Ba2GaSnAs [P21/m], (010) surface, 9.2 Å film; MS0; electron affinity 3.02 eV
ScSi2NbO8 [I-4], neutral vacant niobium site, 48-atom simulation cell, with respect to the elemental phases; r2SCAN+D3(BJ); formation energy 17.97 eV
W4B3 [C2/m]; r2SCAN+SOC; density of states within about 0.2 eV of the Fermi level 0.425 states/eV per atom
r-BN [R3m], neutral H interstitial, 64-atom cell; r2SCAN+rVV10; largest shift of a host atom 0.437 Å